First-principles data

Calculations on an added W atom in a-Ir45Ta55 (seeded in the largest open-volume sites and relaxed, site-averaged) with r2SCAN (remark: a learned potential made the glass) yield a Bader charge of W at its equilibrium site of -0.03 e, a volume enclosed by the zero-flux surfaces around W at its equilibrium site of 17.0 Å³, a local magnetic moment of W in the relaxed position of 0.0 Bohr magnetons and a first-neighbour distance of the W atom at its local energy minimum of 2.53 Å. With r2SCAN, we obtain for a substitutional tungsten impurity at the molybdenum site in MoN (Pnma, no. 62) a Bader charge on W of 1.75 e, a W magnetic moment of 0.0 Bohr magnetons, a defect relaxation volume of 0.4 Å³, a minimum W-N distance of 2.13 Å and a minimum W-Mo distance of 2.60 Å. Calculations on a surface W atom (bonded to 10 W, and to S of the adsorbate; 0.1 Å above the adsorbate-free surface's top heavy atom; one of 2 alike) beside intact adsorbed MeSH on bare W(110) (coverage 0.88 per nm²) with r2SCAN on r2SCAN+rVV10 geometries (remark: at best metastable, as a reacted form is lower) yield an atoms-in-molecules (AIM) charge on W in the ground state of 0.13 e and an atoms-in-molecules (AIM) charge on W with the core vacancy present and its charge counted of -0.46 e. With r2SCAN, we obtain for tungsten diffusing by the vacancy mechanism in Ta2N (P-31m, no. 162) (Ta-site substitutional–vacancy pair, vacancy also on the Ta site) a Bader charge on W at the saddle point of 0.12 e, a μ(W) at the transition state of 0.0 Bohr magnetons, a transition-state relaxation volume of -0.6 Å³, a closest W-N contact in the saddle-point configuration of 1.99 Å and a closest W-Ta contact in the saddle-point configuration of 2.55 Å. Calculations on a substitutional nitrogen impurity at the selenium site paired with a selenium vacancy defect in 2H-WSe2 (2H polytype, experimental lattice constants, charge state -1) with r2SCAN (remark: the ground state's spin is unsure) yield a Bader charge of one W atom 1.6 Å from the defect center of 1.17 e, an average partial charge from Bader analysis of 2 selenium atoms 2.7 Å away from the defect center of -0.59 e, a Bader charge of one W atom 2.7 Å from the defect center of 0.92 e, a Bader charge of one W atom 2.8 Å from the defect center of 1.31 e, a Bader charge of one Se atom 3.5 Å from the defect center of -0.57 e and a Bader charge of one W atom 3.5 Å from the defect center of 0.92 e. With r2SCAN, we obtain for a W atom (bonded to 1 H at 1.97 Å, 2 O at 2.00 to 2.60 Å and 6 W at 2.68 to 3.29 Å; bonded to the added H; in the electrode's outer plane that the polarization points towards) at H on O's site (1.1 Å outside the electrode's outer plane that the polarization points towards) in a stack of o-phase Hf0.5Zr0.5O2 with W(001) top and bottom electrodes and 6.0 added O per nm² (remark: one small model of the interface; the stack has a lower, rebuilt form; includes a wider rearrangement of the stack) a tungsten net charge from Bader partitioning of the ground-state density of 0.63 e. With r2SCAN, we obtain for W migration by the interstitial mechanism in TaSi2 (P6222) a Bader charge of W in the lowest-energy configuration of -1.38 e, a local magnetic moment on W in the most stable configuration of 0.0 Bohr magnetons, a relaxation volume in the lowest-energy state of 27.1 Å³, a d_min(W-Si) in the lowest-energy configuration of 2.26 Å and a d_min(W-Ta) in the lowest-energy configuration of 2.62 Å.